{"compound": "Dy5 S5 Si1 (010) surface", "space_group": "C2/m", "method": "RPBE", "ΔE_ads of undissociated NH₃ at the RPBE level [eV]": -0.74}
{"compound": "Li5 Mn6 O12", "space_group": "P1", "method": "r2SCAN+U", "shear elastic modulus [GPa]": 62, "elastic modulus [GPa]": 155}
{"compound": "ordered CdGe₀.₅Si₀.₅P₂", "space_group": "I-4", "method": "r²SCAN", "ε_∞ (r2SCAN)": 10.15}
{"compound": "H1 Se1 Ti1", "space_group": "P-6m2", "method": "r2SCAN+rVV10", "volume per atom [A^3/atom]": 12.2}